Simulation summary

Formula & Symmetry & Case & Method & Remark & Mean electron mass [electron masses] \\
\hline
Al$_2$In$_2$YN$_5$ & Cm & [010] axis strained uniaxially by +2% & rev-vdW-DF2 & - & 0.22 \\
ordered RuGe$_{0.25}$Si$_{0.75}$ & R3 & - & revTPSS & doubtful: the gap is so narrow that the bands may be inverted & 1.05 \\
ordered ZnS$_{0.5}$Te$_{0.5}$ & R3m & +1.6% (0001) biaxial strain, out-of-plane dimension fixed & PBE+D3 & doubtful: the gap is so narrow that the bands may be inverted & 0.10 \\
InSc2AlN4 & P-4m2 & -1.5% uniaxial strain along [100] & PBE & - & 0.31 \\
Sn3Ge4SeTe6 & Cm & - & r2SCAN & - & 0.23 \\
LiSbOSe & R3m & - & vdW-DF-C09 & - & 0.37 \\
GeSiS2Se2 & C2 & - & mBJ & - & 0.55 \\
Sb4S2TeSeI4 & Pm & - & MS2 & - & 0.32 \\
GeSi$_2$O$_6$ & C222 & - & r2SCAN & doubtful: the differences between the cells may be largely numerical noise or rounding & 0.53 \\
Ti$_2$AlCuO$_6$ & R3 & (0001) in-plane biaxial strain of -0.75% & AM05+U & doubtful & 3.84 \\
SnTiBa$_2$O$_6$ & P4/mmm & [001] axis strained uniaxially by -1% & r2SCAN & - & 0.39 \\
Cd3ZnSe2Te2 & Cm & -2% uniaxial strain along [001] & GLLB-SC & - & 0.09 \\
SnAg$_3$P$_7$ & P2$_1$/m & - & LDA & doubtful & 0.30 \\
Ti$_2$PbBaO$_6$ & Pmm2 & +3% [001]/[010] shear strain & PBEsol & doubtful & 0.71 \\
MgZnSiO4 & Imma & - & PW91 & - & 0.34 \\
ordered Sn$_{0.5}$Si$_{0.5}$O$_2$ & C2 & - & revPBE & - & 0.67 \\